First-principles data

When an O atom (bonded to 3 In and 1 Ga; 3.28 Å from the defect) at an O vacancy holding one H (charge -1; as H on metal; the missing O was bonded to 2 In, 1 Ga and 1 Zn; nearest metals In at 1.7 Å, Ga at 1.8 Å, Zn at 2.3 Å, In at 2.5 Å and Zn at 3.8 Å) in amorphous InGaZnO_x (In/Ga/Zn molar ratio 4/1/1) is calculated with HSE06 on r2SCAN geometries (remark: such values missed their lab check; a learned potential made the glass; metals trap two of the electrons, and in HSE06 such forms are almost never as stable as charge +1), the oxygen-17 quadrupolar coupling C_Q is 2.75 MHz.